Simulation summary

At the rev-vdW-DF2 level, the band of the twist of CH2 bonded to two Mo and N (one mode per cell) at the reacting site after the step NMe2* → MeN=CH2* + H* (earlier: NMe2 is adsorbed alone) on pristine Mo(110) (cell area 1.1 nm²) (remark: such values missed their lab check in r2SCAN+rVV10; the product may have lower forms) shows a harmonic wavenumber of 1011 cm-1.
According to rev-vdW-DF2, the reaction Zr(CH3O)(MeCp)2(CH3)* + H* → Zr(MeCp)2(CH3)* + CH3OH* on Al-terminated D023-ZrAl3(110) (remark: this method missed its lab check; the saddle is only one stage's, and another may be higher; the barrier may be too low, as DFT didn't follow the whole path; DFT didn't follow the whole path) has an activation barrier from the separately adsorbed reactants of 2.30 eV.
According to RPBE ΔSCF on r²SCAN+rVV10 geometries, a surface W atom (bonded to 10 W, and to O and S of the adsorbate; 0.1 Å above the adsorbate-free surface's top heavy atom) beside reacted SOCl2 (split into S (on W), O (on W) and 2 × Cl (on W)) on bare W(110) surface (adsorbate coverage of 0.88 per nm²) (remark: its lab check passed, but had no case like this; other products may be lower) has a core-level W 4f7/2 binding energy (from the Fermi level, calibrated to one measured line) of 31.65 eV and a core-level W 4f7/2 binding-energy shift (relative to the substrate's own line) of 0.26 eV.
At the r²SCAN+rVV10 level, the band of the symmetric C-H stretch of CH2 bonded to C and Ir (mixed with the antisymmetric C-H stretch of CH3 bonded to C; one mode per cell) at the reacting site before the step ZnEt* → Zn* + Et* (earlier: ZnEt2 dissociates at its bond to Et) on pristine Ir(111) (cell area 1.0 nm²) shows a mean length of the stretching bonds of 1.095 Å.
According to rev-vdW-DF2, Mg in place of one Ru atom 3.9 Å below the stepped Ru(10-15) surface has a height of Mg above the clean surface's top atoms of -3.83 Å, a displacement of Mg from the lattice site of 0.05 Å, a distance from Mg to the nearest Ru of 2.67 Å, a Bader charge of Mg of 1.50 e and a largest displacement of a host atom of 0.11 Å.
According to TASK on r²SCAN+rVV10 geometries, a short-circuited W(110)/Hf0.5Zr0.5O2(001)/W(110) capacitor with a polar Pca2_1 film (t = 8 cation layers, cation-ordered, W (bcc) strained to lattice-match the film, abrupt monodomain model, P = 0 for cubic fluorite, upper interface with Al on every outermost cation site and 1/2 V_O per site, P down (away from the upper interface)) (remark: not checked against measurements) has a shift of the top interface's electron barrier from the stoichiometric interface's of 0.98 eV.
At the r2SCAN meta-GGA level, substitutional Pd on the Ir site in amorphous Ir45Ta55 (averaged over the different sites) (remark: not checked against measurements; a learned potential made the glass; only 2 sites gave a value; sites were chosen for an easy hop of the host's atom) shows a binding energy to a neighbouring Ir vacancy (positive if they attract) of -0.02 eV and a barrier to hop into a neighbouring Ir vacancy of 0.84 eV.
According to PBE0-D3(BJ)//ωB97X-D3(BJ), RhCl(CO)2 + GeH4 → RhH(CO)2 + GeH3Cl (gas-phase ligand exchange) (remark: not checked against measurements) has a transition-state enthalpy at 298 K (relative to the separated reactants, singlet path, step 1 of 2) of -72.1 kJ/mol.